DFT results

compound  symmetry  case  functional  calculated bandgap [eV]  experiment
zinc-blende aluminium nitride  -  -1% uniaxial strain along [001]  GW (G₀W₀@PBE)  4.55  unstrained AlN (zincblende, F-43m): band gap = 5.34 eV
NiAl7  P-6m2  +1.5% biaxial strain in the (0001) plane  DFT (PBEsol)  0.00  -